Computed values

compound & symmetry & case & functional & remark & result \\
\hline
cubic In2O3 (space group Ia-3) in which Br replaces 2.08% of the O atoms (9.5×10²⁰ cm⁻³) & - & neutral dopants in a periodic supercell, undoped r2SCAN lattice parameters, without SOC & HSE06 on r2SCAN geometries & not checked against measurements & computed mean energy of the impurity band in the gap (above the valence band edge) 0.13 eV; computed bottom of the impurity band in the gap (above the valence band edge) 0.09 eV; computed top of the impurity band in the gap (above the valence band edge) 0.14 eV; filling of the impurity band in the gap 100 %; share on Br of the impurity band in the gap 13 %; share on Br's neighbors of the impurity band in the gap 2 % \\
aqueous reaction of HF with B(OH)2-OSi(OH)3 (a model cluster for borosilicate glass) that breaks the B–O bond & - & with 1 more explicit water and 1 M etchant, adduct-forming associative path & ωB97M-V/SMD//B3LYP-D4 & this method missed its lab check & gas-phase electronic part of the Gibbs energy barrier at 25 °C 9.4 kJ/mol; continuum solvation part of the Gibbs energy barrier at 25 °C -0.5 kJ/mol; zero-point part of the Gibbs energy barrier at 25 °C 9.9 kJ/mol; thermal enthalpy part of the Gibbs energy barrier at 25 °C -2.9 kJ/mol; entropic (-TΔS) part of the Gibbs energy barrier at 25 °C 50.6 kJ/mol \\
ZrSiO4 & I41/amd & Al on Si's site next to P on Si's site, charge 0, Cs symmetry, atom: the defect's P, with 4 O as neighbours & r2SCAN meta-GGA & - & single-atom (Einstein) wavenumber (stiffest axis, with all other atoms held) 805 cm-1; single-atom (Einstein) wavenumber (middle axis, with all other atoms held) 712 cm-1; single-atom (Einstein) wavenumber (softest axis, with all other atoms held) 701 cm-1 \\
MgO & Fm-3m & Os on Mg's site, charge +2, spin 1, about D4h symmetry, nucleus: Mg with 6 O at 2.04 to 2.17 Å, 3.04 Å from the atom with the most spin, mean of 8 alike & HSE06 hybrid DFT & - & quadrupole coupling eQVzz/h of ²⁵Mg -2.45 MHz; field-gradient asymmetry η 0.59; net spin on the atom (in its Voronoi cell) 0.002 electrons; net s spin on the atom (in its PAW sphere) 0.001 electrons \\
elementary step acac* + HCOOH* -> Hacac* + HCOO* on the Rh(100) surface & - & Hacac: acetylacetone (enol), acac: acetylacetonate & harmonic transition-state theory on r2SCAN+rVV10//rev-vdW-DF2 & the same calculation in rev-vdW-DF2 missed its lab check on barriers & log10 of the backward rate constant in s⁻¹ (300 °C, per site at unit coverages) 7.5 \\
gaseous CaS & - & name: calcium monosulfide & binary-encounter-Bethe (BEB) theory on G0W0 levels//ωB97X-D3(BJ) & not checked against measurements & total electron-impact ionization cross section at 8 eV 1.98 Å²; total electron-impact ionization cross section at 10 eV 4.82 Å²; total electron-impact ionization cross section at 12 eV 7.06 Å²; total electron-impact ionization cross section at 15 eV 9.42 Å²; total electron-impact ionization cross section at 20 eV 11.8 Å²; total electron-impact ionization cross section at 30 eV 13.8 Å² \\
gallium nitride (GaN) & - & Fe in an interstitial position (Fe_i), 1 × 10^20 defects per cm^3, each with charge +3 and 5 unpaired electrons, no phonon scattering by free carriers & HSE06 (partly with r2SCAN force constants) + T-matrix and Boltzmann transport & the same calculation in r2SCAN missed its lab check on dopants that give free carriers; the defect's scattering is probably a little low; leaves out scattering by the defect's spin or reorientation & mean phonon-defect scattering rate from the force-constant change alone (1 THz) 0.072 ns⁻¹; mean phonon-defect scattering rate from the force-constant change alone (1.5 THz) 0.46 ns⁻¹; mean phonon-defect scattering rate from the force-constant change alone (2 THz) 2.0 ns⁻¹; mean phonon-defect scattering rate from the force-constant change alone (3 THz) 76 ns⁻¹; mean phonon-defect scattering rate from the force-constant change alone (4 THz) 120 ns⁻¹; mean phonon-defect scattering rate from the force-constant change alone (6 THz) 140 ns⁻¹ \\
amorphous In-Ga oxide (In:Ga = 3:1) & - & O atom (bonded to 1 In and 2 Ga; 3.16 Å from the defect) at an O vacancy with one H 2.6 Å away (charge -1; as H on metal; the missing O was bonded to 3 In; the metals nearest to the vacant site are In at 1.6 Å, In at 2.2 Å, In at 2.5 Å, In at 2.8 Å and Ga at 3.0 Å) & r2SCAN meta-GGA & such values missed their lab check; a learned potential made the glass; it may ionize in a larger cell; metals trap two of the electrons, and in HSE06 such forms are almost never as stable as charge +1 & quadrupole coupling C_Q of ¹⁷O 6.03 MHz; field-gradient asymmetry η 0.53 \\
germanium (Ge) & - & Sb–vacancy pair (Sb_Ge–V_Ge), at the measured lattice, charge -1, spin 1, about C3v symmetry, nucleus: Sb with 3 Ge at 2.66 Å, part of the defect, 3.36 Å from the atom with the most spin & HSE06 hybrid DFT & the ground state is unsure; probably depends on the cell's size & quadrupole coupling eQVzz/h of ¹²¹Sb 107 MHz; field-gradient asymmetry η 0.00; net spin on the atom (in its Voronoi cell) 0.010 electrons; net s spin on the atom (in its PAW sphere) -0.002 electrons; net p spin on the atom (in its PAW sphere) -0.011 electrons; net d spin on the atom (in its PAW sphere) 0.009 electrons \\
NH2/H-terminated Si(100)-(2×1) (one of each per dimer, all NH2 on the same side of the dimer row) & - & C atom (in C3H9Si; bonded to 3 H and Si; one of 3 alike) of the adsorbed product of the step N-H* + SiMe3(NMe2) → N-SiMe3* + HNMe2, surface coverage 0.85 nm⁻² & r2SCAN ΔSCF on r2SCAN+rVV10 geometries & not checked against measurements; the product may have lower forms & initial-state part of the C 1s shift (relative to C bonded to 3 H and Si in gaseous SiMe3(NMe2)) 0.13 eV \\
amorphous phase of In-Ga-Zn-O with 3:1:1 cation stoichiometry & - & O atom (bonded to 3 In and 1 Zn; 3.56 Å from the defect) at interstitial H (charge -1; as a hydroxyl; nearest metals Zn at 2.5 Å, In at 2.6 Å, In at 2.6 Å, Ga at 2.6 Å and In at 2.9 Å) & HSE06 on r2SCAN geometries & such values missed their lab check; a learned potential made the glass; metals trap two of the electrons, and in HSE06 such forms are almost never as stable as charge +1; includes a lasting rearrangement of the glass & quadrupole coupling C_Q of ¹⁷O 1.96 MHz \\
acetic acid adsorbed on α-cristobalite SiO2(101) with 4.9 NH2 per nm² & - & associative (non-dissociative) adsorption at 0.61 nm⁻² & r2SCAN+rVV10 & not checked against measurements; the surface is metastable, as it has a lower form & adsorption energy (negative if bound) -0.79 eV \\
non-crystalline Ga-Zn oxide of metal composition Ga:Zn = 2:1 & - & Ga atom (bonded to 4 O; 3.68 Å from the defect) at interstitial H (charge +1; as a hydroxyl; nearest metals Ga at 2.4 Å, Ga at 2.6 Å, Zn at 2.6 Å, Ga at 2.6 Å and Zn at 3.2 Å) & HSE06 on r2SCAN geometries & such values missed their lab check; a learned potential made the glass & quadrupole coupling C_Q of ⁷¹Ga 12.8 MHz \\
hexagonal Ti2AlN & #194 & interstitial Zn diffusion & r2SCAN meta-GGA & not checked against measurements & migration barrier (within the (001) plane) 0.39 eV; upper bound on the migration barrier (in all three dimensions) 6.91 eV; solution energy at the highest saddle (against bulk Zn) 1.93 eV \\
InGaZnO4 (amorphous, quench rate = 3 K/ps) & - & O atom (bonded to 1 In, 1 Ga and 1 Zn; 3.00 Å from the defect) at an O vacancy with one H 3.4 Å away (charge -1; as H on metal; the missing O was bonded to 2 Ga and 2 Zn; the metals nearest to the vacant site are Zn at 1.3 Å, Zn at 1.6 Å, Ga at 2.3 Å, In at 2.8 Å and Ga at 3.2 Å) & LAK on r2SCAN geometries & such values missed their lab check; a learned potential made the glass; it may ionize in a larger cell; metals trap two of the electrons, and in HSE06 such forms are almost never as stable as charge +1 & quadrupole coupling C_Q of ¹⁷O 4.94 MHz \\
aq. H2SO5 oxidation of SiH2(OH)-GeH3 (Si-Ge bond, SiGe cluster model) & - & microsolvated by 3 additional waters, 1 M etchant with its components preassociated, oxidation via a stepwise route & ωB97M-V/SMD//B3LYP-D4 & this method missed its lab check; a lower path may exist; ωB97M-V's barriers for Ge and SiGe are far above those from measured etch rates & gas-phase electronic part of the Gibbs energy barrier at 25 °C 33.9 kJ/mol; continuum solvation part of the Gibbs energy barrier at 25 °C -2.7 kJ/mol; zero-point part of the Gibbs energy barrier at 25 °C 6.9 kJ/mol; thermal enthalpy part of the Gibbs energy barrier at 25 °C -0.9 kJ/mol; entropic (-TΔS) part of the Gibbs energy barrier at 25 °C 54.0 kJ/mol \\
CH2NH on Al/Ru-terminated RuAl(110) & - & - & RPBE//rev-vdW-DF2 & the same calculation in rev-vdW-DF2 missed its lab check & adsorption energy (negative if bound) -1.04 eV; formation energy (against CH4(g), NH3(g) and H2(g)) 1.41 eV \\
m-zirconia & - & Ge–Si defect pair (Ge_Zr–Si_Zr), charge 0, C1 symmetry, local vibrational mode: the 2nd highest of 2, mainly a stretch of O-Si & HSE06 at r2SCAN's lattice & its lab check passed, but had no case like this & harmonic wavenumber 880 cm-1 \\
cubic cobalt (Co) & #225 & close-packed B-type step (triangular microfacet) on the (111) surface, non-reconstructed (553) vicinal slab, 1 ML step height, 9.2 Å terrace width & LDA on rescaled PBEsol geometries & such dipoles came out smaller than the few measured ones & step dipole moment per period (positive if it lowers the work function) 0.194 D \\
reaction Ru(tmm)(CO)3* → Ru(CO)3* + tmm* on Ru(10-15) precovered with 8.9 CO per nm² & - & 1.69 nm² cell, tmm: trimethylenemethane & harmonic transition-state theory on r2SCAN+rVV10//rev-vdW-DF2 & the same calculation in rev-vdW-DF2 missed its lab check on clean surfaces' barriers; the saddle has no imaginary mode on a rigid slab; may be too fast, as any rise to the separated fragments isn't counted & log10 of the reaction probability per collision from the gas (300 °C, if the layer doesn't block it) 0.0 \\
reaction Al(hfac)I* → AlI* + hfac* on Al/Cu-terminated η2-CuAl(001) (axes b < c < a) & - & hfac: hexafluoroacetylacetonate & rev-vdW-DF2 & the barrier may be too low, as DFT didn't follow the whole path & Al-O distance in the transition state (breaking bond) 3.74 Å; magnitude of the transition state's imaginary frequency (rigid slab) 8 cm-1; net Bader charge on the adsorbate in the transition state -2.14 e; zero-point correction to the forward barrier -0.04 eV \\
amorphous SiO2 with a monoclinic HfO2(001) overlayer & - & O atom (bonded to 4 Hf at 2.13 to 2.25 Å; 3.0 Å from the defect's centre; 2.7 Å into the monoclinic HfO2 from the interface) at an O vacancy (charge 0; 3.5 Å into the monoclinic HfO2 from the interface) in a stack & r2SCAN ΔSCF on HSE06 geometries & atoms' shifts narrowly missed their lab check; one small model of the interface & core-level O 1s binding-energy shift (relative to the mean line inside the monoclinic HfO2 without the defect) 0.47 eV \\
zinc-blende InP & F-43m & Rh on In's site, in its lowest form at each charge & DD-r2SCAN & - & relaxation volume (charge +1, Fermi level at the valence band top) -15.5 Å³; relaxation volume (charge +1, Fermi level at the conduction band bottom) -1.4 Å³; slope of the formation energy with tensile biaxial strain in the (001) plane (charge +1, Fermi level at the valence band top, minimum over orientations) 28 meV/%; slope of the formation energy with tensile biaxial strain in the (001) plane (charge +1, Fermi level at the valence band top, maximum over orientations) 79 meV/%; slope of the formation energy with tensile strain under uniaxial stress along [110] (charge +1, Fermi level at the valence band top, minimum over orientations) -16 meV/%; slope of the formation energy with tensile strain under uniaxial stress along [110] (charge +1, Fermi level at the valence band top, maximum over orientations) 44 meV/% \\
reaction Sc(MeCp)3(g) + SiH3N(CH3)2(g) → ScSi(s) + 3 cyclo[C(CH2)CHCHCHCH](g) + CH3NCH2(g) + 7/2 H2(g) & - & - & optB88-vdW//rev-vdW-DF2 & this method missed its lab check, putting depositions too far uphill & electronic reaction energy 6.96 eV; reaction free energy with each gas at 1 bar (200 °C) 2.65 eV; reaction free energy with each gas at 1 bar (300 °C) 1.91 eV; reaction free energy with each gas at 1 bar (400 °C) 1.16 eV \\